First-principles data

| crystal | space group | system | functional | remark | result |
|---|---|---|---|---|---|
| diamond (carbon) | - | complex formed by a vacancy and a substitutional nitrogen dopant (V_{C}–N_{C}), charge -2, spin 1/2, about Cs symmetry, nucleus: C with 3 C at 1.48 to 1.51 Å, with the most spin, mean of 2 alike | HSE06 | - | ¹³C isotropic hyperfine parameter a_iso 227 MHz; dipolar ¹³C hyperfine coupling constant T (A∥ = a_iso + 2T) 41.6 MHz; integrated spin magnetization in the atom's Voronoi volume 0.392 electrons; PAW-sphere s spin population of the atom 0.038 electrons; N_p↑ − N_p↓ in the atom's PAW sphere 0.232 electrons |
| 4H-carborundum | P63mc, No. 186 | vacancy on the silicon sublattice (V_{Si}), 4H polytype, charge -2, spin 1, on the quasi-cubic site of Si, about Cs symmetry, nucleus: C with 4 Si at 1.88 to 1.89 Å, 3.13 Å from the atom with the most spin | DD-PBE0 on HSE06 geometries | not fully relaxed | ¹³C isotropic hyperfine parameter a_iso -8.49 MHz; dipolar ¹³C hyperfine coupling constant T (A∥ = a_iso + 2T) -1.06 MHz; integrated spin magnetization in the atom's Voronoi volume 0.040 electrons |